We ran PET-OMAD-S (machine-learned potential) on the Ni-Al compound NiAl3 [No. 12] and found that its lowest zone-centre optic mode frequency (negative when imaginary) is 98.73 cm^-1.

When ordered Cd0.2Hg0.8Se0.4Te0.6 [No. 160] is calculated with DFT-r2SCAN, the lowest zone-centre optic mode frequency (negative when imaginary) is 15.43 cm^-1.

We ran DFT-PBEsol on MgSiO3 [No. 155] (under an applied pressure of 6 GPa) and found that its lowest zone-centre optic mode frequency (negative when imaginary) is 231.4 cm^-1, its average κL at 300 K is 21.35 W/m-K, its in-plane (⊥ c) lattice thermal conductivity at 300 K is 19.14 W/m-K, its κL along the c axis at 300 K is 25.78 W/m-K and its mean κ_lat of the monoisotopic crystal at T = 300 K is 21.63 W/m-K. In the lab, MgSiO3 (enstatite, Pbca) at ambient pressure shows a thermal conductivity of 4.34 W/(m K) (293 K) and a thermal conductivity of 4.47 W/(m K) (293 K).

When the iron boride FeB2 [No. 191] is calculated with DFT-PBEsol, the lowest zone-centre optic mode frequency (negative when imaginary) is 303.0 cm^-1.